Computed values

uncovered Rh(111) surface, reaction AlMe3 → AlMe2* + Me* (dissociative adsorption), 0.99 nm² surface cell by r²SCAN+rVV10 (remark: r2SCAN+rVV10's magnetism here may be an artefact) => q_Bader of the reacting Rh atom at the TS -0.24 e, q_Bader of the reacting Al atom at the TS 2.26 e, q_Bader of the reacting C atom at the TS -0.29 e